First-principles data

PET-OMat-S (machine-learned potential) run on Co2AlGe2 in P-3m1 (remark: without LO-TO splitting) finished: highest zone-center phonon = 342 cm⁻¹
DFT (LDA) run on Zr3Ir2RhAl3 in P-62m finished: density of states within about 0.2 eV of the Fermi level = 0.547 states/eV per atom